Calculated properties

Compound, Space group, Method, ion-clamped dielectric constant from the HSE06 hybrid functional
rhombohedral NaCdF3, "R3c, #161", "HSE06, on the structure from r2SCAN", 2.10
hexagonal LuNbN2, "P63/mmc, #194", "HSE06, on the structure from r2SCAN", 16.04